Simulation summary

Calculations on the complex formed by a carbon-on-oxygen substitution and a germanium-on-zirconium substitution in monoclinic zirconia (charge -1, spin 1/2, on the O site with 4 Zr at a mean 2.21 Å, about C1 symmetry, nucleus: O with 3 Zr at 2.04 to 2.15 Å, 2.71 Å from the atom with the most spin) with DD-PBE0 on HSE06 geometries (remark: this charge is never the stable one) yield an isotropic ¹⁷O hyperfine coupling a of -7.60 MHz, an axial ¹⁷O hyperfine coupling b (A∥ = a + 2b) of -2.65 MHz, a quadrupole coupling eQVzz/h of ¹⁷O of -1.10 MHz and a net spin on the atom (in its Voronoi cell) of 0.017 electrons.

With PBEsol on HSE06 geometries, we obtain for the complex formed by a lanthanum-on-hafnium substitution and a tantalum-on-hafnium substitution in monoclinic hafnium oxide (charge -1, spin 1/2, about C1 symmetry, nucleus: O with 1 Ta at 2.04 Å and 2 Hf at 2.08 to 2.13 Å, 2.04 Å from the atom with the most spin) an isotropic ¹⁷O hyperfine coupling a of 3.68 MHz, an axial ¹⁷O hyperfine coupling b (A∥ = a + 2b) of -2.98 MHz and a net spin on the atom (in its Voronoi cell) of 0.036 electrons.

With DD-PBE0 on HSE06 geometries, we obtain for the complex formed by a calcium-on-aluminum substitution and a zirconium-on-aluminum substitution in sapphire (alumina) (charge +1, spin 1/2, about C1 symmetry, nucleus: O with 3 Al at 1.86 to 1.93 Å, 1 O at 2.12 Å and 1 Ca at 2.13 Å, 2.12 Å from the atom with the most spin) an isotropic ¹⁷O hyperfine coupling a of -76.6 MHz, an axial ¹⁷O hyperfine coupling b (A∥ = a + 2b) of -73.1 MHz, a quadrupole coupling eQVzz/h of ¹⁷O of -6.82 MHz and a net spin on the atom (in its Voronoi cell) of 0.434 electrons.